When P at an interstitial site in zinc-blende gallium(III) arsenide [F-43m] (net charge -1 e) is calculated with HSE06 hybrid DFT (remark: from a small supercell, whose images affect the defect strongly), the on-site force constant of P (softest direction) is 6.3 eV/Å², the on-site force constant of P (intermediate direction) is 12.3 eV/Å² and the on-site force constant of P (stiffest direction) is 18.3 eV/Å².